Calculated properties

## low quartz (SiO2), oxygen self-interstitial (O_i), charge -1, spin 1/2, about C1 symmetry, nucleus: O with 2 Si at 1.69 to 1.80 Å, part of the defect, 1.98 Å from the atom with the most spin
DD-PBE0 on HSE06 geometries results
isotropic hyperfine parameter a for ¹⁷O: -22.1 MHz
anisotropic ¹⁷O hyperfine coupling constant b (A∥ = a + 2b): -81.4 MHz
site spin magnetisation (Voronoi-cell integration): 0.463 electrons

## HfO2 in No. 29, oxygen vacancy (V_O), charge -1, spin 1/2, on the O site with 4 Hf at a mean 2.18 Å, about C1 symmetry, nucleus: O with 3 Hf at 2.04 to 2.13 Å, 4.41 Å from the atom with the most spin
DD-PBE0 on HSE06 geometries results
remark: the electron may be partly the host's own
isotropic hyperfine parameter a for ¹⁷O: -6.45 MHz
anisotropic ¹⁷O hyperfine coupling constant b (A∥ = a + 2b): -1.81 MHz
¹⁷O quadrupolar coupling constant C_Q: 1.51 MHz
site spin magnetisation (Voronoi-cell integration): 0.028 electrons